Compound & Space group & Theory & Magnetic moment per atom [μ_B/atom] \\
\hline
Na2ZrF6 & C2/c & r2SCAN & 0.00 \\
VW2B4 & P4_2/mmc & r2SCAN & 0.00 \\
Ba3NiRh & P-6m2 & r²SCAN+rVV10 & 0.19 \\
NaHf4OsBi2 & I4/mcm & r2SCAN & 0.00 \\
NaAu4Pb & F-43m & r2SCAN & 0.00 \\
TiNb6S8 & P2/m & r2SCAN & 0.00 \\
GeIBr & R-3m & HSE06+D3 & 0.00 \\
CsCl-type IrGa & - & r2SCAN & 0.00 \\
LiBiZrF8 & I-4 & PBE0 & 0.00 \\
Ba5Bi3 & P63/mcm & PBE & 0.12 \\
Mg2PN3 & Cmc2_1 & r2SCAN & 0.00 \\
ordered GaAlSe0.5S2.5 & Pc & optB86b-vdW & 0.00 \\
Au2InGa2Pb & R3m & r²SCAN+rVV10 & 0.00 \\
K2Zn2BeO4 & Cc & r2SCAN & 0.00 \\
Ag2TaSbO6 & R-3 & r²SCAN+rVV10 & 0.00 \\
Ba2Ag10S7 & P1 & r2SCAN & 0.00 \\